Compound; Symmetry; System; Method; Remark; Result
short-circuited capacitor of tetragonal P4mm BaTiO3(001) with VN(001) electrodes; -; 16 cation planes thick, ending in TiO2 below and BaO above, rock-salt VN strained to fit the film, abrupt single-domain model, polarized toward the top interface, at the interface that the polarization points away from; r²SCAN+rVV10; not checked against measurements; "areal number density of film O to electrode V contacts 12.7 per nm²; minimum distance between O in the film and V in the electrode 2.00 Å; average O(film)–V(electrode) contact distance 2.00 Å; areal number density of film Ti to electrode N contacts 6.4 per nm²; minimum distance between Ti in the film and N in the electrode 2.12 Å; average Ti(film)–N(electrode) contact distance 2.12 Å"
α-quartz SiO2(0001) with 9.7 geminal silanols per nm² plus 2.8 HF per nm²; -; one impact of a neutral 25 eV Ar atom, incident along the normal, on a line that passes 1.49 Å from H 2.4 Å above the top and 1.65 Å from O 1.6 Å above the top, slab at 0 K; r²SCAN molecular dynamics; "the total energy wasn't well conserved; one trajectory, not a mean"; "final KE of the retained atoms (t = 387 fs) 5.31 eV; ΔE_pot at end of run (387 fs) 8.22 eV; final energy loss to the surrounding solid through damping after 387 fs 11.61 eV"
m-HfO2; -; copper–yttrium defect pair (Cu_i–Y_Hf), charge -1, spin 1/2, about C1 symmetry, nucleus: Hf with 7 O at 2.02 to 2.32 Å and 1 Cu at 2.57 Å, 2.57 Å from the atom with the most spin; r²SCAN on HSE06 geometries; this charge is never the stable one; atomic spin population (Voronoi partitioning) 0.141 electrons
ZrO2; P42/nmc, #137; cleavage on the (001) plane, tetragonal structure, cut between atomic planes 0.56 Å apart, O-terminated on both sides, reconstructed in a 3.60 × 7.20 Å cell; HSE06 on r²SCAN geometries; not checked against measurements; relaxed W_sep (two-surface total, lowest-energy r2SCAN geometry found) 2.46 J/m^2